First-principles data

r2SCAN+rVV10 predicts that a Cl atom (bonded to O of the surface) of reacted Cl2 (split into Cl (on Hf) and Cl (on O)) on clean monoclinic HfO2(001) slab (coverage 0.95 per nm²) (remark: the surface is metastable, as it has a lower form; other products may be lower) has a r(Cl_ads–O_surf) of 1.70 Å and a vertical position with respect to the top non-H surface atom prior to adsorption of 1.3 Å.